CoPt(100) (P4/mmm) deposited on GeSe(001) (Pnma)
functional: r2SCAN+rVV10
shortest distance across: 2.34 Å
interface dipole: 0.08 eV

P-6m2 WC(10-10) on Im-3 IrP3(100)
functional: r2SCAN+rVV10
shortest distance across: 1.75 Å
interface dipole: 0.35 eV